1. orthorhombic KFeCl3 (#62), -0.75% (010) biaxial strain: GGA-PBEsol magnetic moment per atom 0.80 Bohr magnetons per atom